DFT-PBEsol predicts that ZrTaCSn (P63mc) (remark: doubtful) has an energy relative to the P-3m1 ordering of -5.310 meV per atom.
DFT-PBEsol predicts that ordered RuSi0.5Ge0.5 (P3m1, No. 156) has an energy relative to the P-3m1 ordering of 6.806 meV per atom.
PET-MAD-S 1.6 (machine-learned potential) gives LiScTe2 (Imm2) an energy relative to the P-3m1 ordering of 43.73 meV per atom.